r²SCAN predicts that CoBeB [Pnma] has a cell volume per atom of 7.4 Å3/atom.
r2SCAN+rVV10 gives Cs5Sc12O8N8 [P2/m, #10] a cell volume per atom of 22.1 Å3/atom.